| formula | system | theory | remark | per-cell infrared absorption intensity for light polarized normal to the surface [km/mol] |
|---|---|---|---|---|
| α-cristobalite SiO2(101) with 4.9 single silanols per nm² | band of the Si-O stretch of OH bonded to Si (2 modes per cell) at the reacting site after the step O-HfCl3* + NH3 → O-HfCl2(NH2)* + HCl (earlier: HfCl4 binds at O-H and loses Cl as HCl), 1.6 nm² cell | r2SCAN+rVV10 | not checked against measurements; the product may have lower forms | 56 |